Calculated properties

According to ωB97X-D3(BJ), vapor-phase SiF$_{2}$ insertion into a bond of MoI$_{4}$ producing Mo(SiF$_{2}$I)I$_{3}$ has a Mo–I bond distance (reacting bond, first reactant) of 2.53 angstrom, a Mo-I Mayer BO (reacting bond, reactant 1) of 1.28 and a net charge on the Mo atom in reactant 1 by Hirshfeld partitioning of 0.34 e.